Calculated properties

one H2 molecule on free-standing monolayer 1H-MoS2 with a vacancy of one Mo and three of its S neighbours (cut from the upper face), in the upper-side physisorption well by r2SCAN+rVV10 (remark: the defect has reconstructed, with an atom moved to another site) => height of its centre of mass above the sheet's mid-plane 3.26 Å, lateral distance of its centre of mass from the defect's centre 1.78 Å, acute angle between the molecule's axis and the sheet's normal 81 degrees, Bader charge of the molecule 0.00 e, shortest distance from the molecule's H to the sheet's S 3.25 Å, shortest distance from the molecule's H to the sheet's Mo 3.74 Å
gaseous Si(NMe2)2(OH), name: bis(dimethylamido)(hydroxo)silicon by binary-encounter-Bethe (BEB) theory on G0W0 levels//ωB97X-D3(BJ) (remark: not checked against measurements) => electron energy at the peak of the ionization cross section 74 eV
amorphous In-Ga-Zn oxide (In:Ga:Zn = 1:4:1), Ga atom (bonded to 4 O and 1 H; to 5 O without the defect; 1.82 Å from the defect) at an O vacancy holding one H (charge +1; as H on metal; the missing O was bonded to 3 Ga and 1 Zn; nearest metals Ga at 1.8 Å, Ga at 2.0 Å, Ga at 2.4 Å, Zn at 2.6 Å and Ga at 3.6 Å) by r2SCAN meta-GGA (remark: not checked against measurements; a learned potential made the glass; without the cell's charged background, about 0.2 eV higher per unit of positive charge; with the core hole its sign may differ) => initial-state Ga 1s binding-energy shift (relative to its element's mean in the defect-free film) 0.07 eV, initial-state Ga 1s binding-energy shift (relative to the same atom without the defect) 0.48 eV
reactant complex of the gas-phase protolysis MoH2(EtCp)2 + HI → MoH(EtCp)2I + H2, spin multiplicity 1 by ωB97X-D3(BJ) => H-H distance (bond that the reaction forms) 1.62 Å, H-H Mayer bond order (bond that the reaction forms) 0.06